| Crystal | Space group | System | Functional | Density of states within about 0.4 eV of the Fermi level [states/eV per atom] |
|---|---|---|---|---|
| Nb3 Ti1 | P4/mmm | Sc substitutional on Nb (next to 4 Nb and 4 Ti), 4.17% Sc | DFT (PBEsol) | 1.497 |